Computed values

Methoxo(methyl)bis(methylcyclopentadienyl)hafnium adsorbed on a full inhibitor layer of bis(dimethylamino)dimethylsilane (bound by SiMe2(NMe2)2 + H* → SiC4H12N* + C2H7N; 2.1 per nm²), less one molecule per cell, on amorphous SiO2 with 4.1 OH per nm² (1.45 nm² cell) was studied in r2SCAN+rVV10 (remark: not checked against measurements; one patch of a glass that a learned potential made; the reference layer relaxed to a lower form; the slab has a lower form), where its molecular E_ads, negative for exothermic adsorption equals -0.93 eV.

Within r2SCAN+rVV10, tricarbonyl(trimethylenemethane)ruthenium adsorbed on a full inhibitor layer of 3-hexyne (bound by hexyne → C6H9* + ½ H2; 3.4 per nm²), less one molecule per cell, on W (110), bare (1.48 nm² cell) (remark: not checked against measurements) is found to have a molecular E_ads, negative for exothermic adsorption of -1.06 eV.

Within RPBE//r2SCAN+rVV10, bis(cyclopentadienyl)ruthenium adsorbed on Ru(0001)-(2×2)-O (0.25 ML, hcp sites) (1.01 nm² cell) (remark: not checked against measurements) is found to have a molecular E_ads, negative for exothermic adsorption of 0.43 eV.

Mo(CO)6 adsorbed on a full inhibitor layer of ethanol (bound by EtOH + OH* → C2H5O* + H2O; 5.4 per nm²), less one molecule per cell, on amorphous Al2O3 with 7.2 OH per nm² (1.11 nm² cell) was studied in r2SCAN+rVV10 (remark: not checked against measurements; one patch of a glass that a learned potential made; the slab has a lower form), where its molecular E_ads, negative for exothermic adsorption equals -0.76 eV.

Within r2SCAN+rVV10, MoCl5 adsorbed on a full inhibitor layer of 3-hexyne (bound by hexyne + H* → C6H11*; 2.5 per nm²) on a-HfO2 (6.7 OH/nm²) (1.19 nm² cell) (remark: not checked against measurements; one patch of a glass that a learned potential made; the adsorbed precursor is ionized, so this holds only at about one per cell) is found to have a molecular E_ads, negative for exothermic adsorption of -1.17 eV.

Within RPBE//r2SCAN+rVV10, MoCl5 adsorbed on bare Cu(111) (0.88 nm² cell) (remark: not checked against measurements) is found to have a molecular E_ads, negative for exothermic adsorption of -0.83 eV.

Within rev-vdW-DF2//r2SCAN+rVV10, bis(ethylbenzene)molybdenum adsorbed on a full inhibitor layer of aniline (bound by aniline → C6H6N* + ½ H2; 2.6 per nm²) on bare Mo(110) (1.54 nm² cell) (remark: not checked against measurements; a structure isn't fully relaxed) is found to have a molecular E_ads, negative for exothermic adsorption of -0.80 eV.

Within optB88-vdW//r2SCAN+rVV10, SiHCl3 adsorbed on a-Si3N4 with an areal density of 4.3 per nm² for NH2 and 4.3 per nm² for NH (1.16 nm² cell) (remark: not checked against measurements; includes a surface proton's move; one patch of a glass that a learned potential made; the slab has a lower form) is found to have a molecular E_ads, negative for exothermic adsorption of -0.98 eV.

Within rev-vdW-DF2//r2SCAN+rVV10, MoCl5 adsorbed on a full inhibitor layer of 1-hexyne (bound by BuCCH → C6H9* + ½ H2; 5.6 per nm²) on bare TiN(100) (1.78 nm² cell) (remark: not checked against measurements; it binds more strongly between the inhibitors; the adsorbed precursor is ionized, so this holds only at about one per cell) is found to have a molecular E_ads, negative for exothermic adsorption of -0.96 eV.

MoO2Cl2 adsorbed on a full inhibitor layer of aniline (bound by aniline → C6H6N* + ½ H2; 2.0 per nm²), less one molecule per cell, on Co (0001), bare (1.47 nm² cell) was studied in rev-vdW-DF2//r2SCAN+rVV10 (remark: not checked against measurements), where its molecular E_ads, negative for exothermic adsorption equals -2.66 eV.

HfCl4 adsorbed on bare WC(0001), ending in W (0.88 nm² cell) was studied in RPBE//r2SCAN+rVV10 (remark: not checked against measurements; a lower, reacted state exists; the adsorbed molecule has a nearly broken bond), where its molecular E_ads, negative for exothermic adsorption equals -0.66 eV.

Within rev-vdW-DF2//r2SCAN+rVV10, TiCl4 adsorbed on disordered RuO2 layer on Ru(0001), with 3.8 OH per nm² (a model of ruthenium's native oxide) (1.57 nm² cell) (remark: not checked against measurements; a structure isn't fully relaxed; its electronic state is in doubt; one patch of a glass that a learned potential made; the reference surface relaxed to a lower form) is found to have a molecular E_ads, negative for exothermic adsorption of -2.01 eV.